Calculated properties

| Crystal | Case | Functional | Remark | E<sub>B</sub>(Ge 3d5/2) (adsorbate-free surface E<sub>vac</sub> = 0, calibrated to one experimental line) [eV] | ΔE<sub>B</sub>(Ge 3d5/2) relative to the substrate line [eV] |
|---|---|---|---|---|---|
| adsorbate-free Ge(100) with buckled Ge-Ge dimers in a p(2×2) arrangement | surface Ge atom (bonded to 3 Ge, and to Cl of the adsorbate; 0.5 Å below the adsorbate-free surface's top heavy atom) beside the adsorbed product of the step SiCl3* → SiCl2* + Cl* (earlier: Si2Cl6 dissociates at its bond to SiCl3; SiCl3 = trichlorosilyl), surface coverage 0.78 nm⁻² | PBEsol ΔSCF on r2SCAN+rVV10 geometries | its lab check passed, but had no case like this; a 3p hole stands in for the 3d one; the product may have lower forms | 34.24 | 0.42 |